NaCl-type AlAs, (001) slab, 5.2 Å film by PET-OMAD-S (machine-learned potential) => surface energy 0.32 J/m²
ZrGeO₄ in Cmmm, (010) slab, 13.4 Å film by GGA-PBEsol => surface energy 1.07 J/m²
KCoMnAs₂ in I4̄m2, (100) slab, 5.7 Å film by PET-OMat-S (machine-learned potential) => surface energy 0.85 J/m²
ScZnAlO₄ in R3m, (112̄0) slab, 4.8 Å film by GGA-PBE (remark: doubtful: it includes the strain energy of another functional's geometry) => surface energy 1.41 J/m²
SnSiO₄ in C222₁, (110) slab, 10.2 Å film by r²SCAN => surface energy 0.55 J/m²
NiAl2 in Immm, (001) surface, 4.0 Å film by MACE-MPA-0 (machine-learned potential) => surface energy 1.33 J/m²
ZrTiNb₂N₄ in C2/m, (010) slab, 4.7 Å film by GGA-PBE => surface energy 2.49 J/m²
CoNi₂Si₆ in I4/mmm, (100) slab, 5.7 Å film by MACE-MPA-0 (machine-learned potential) => surface energy 1.37 J/m²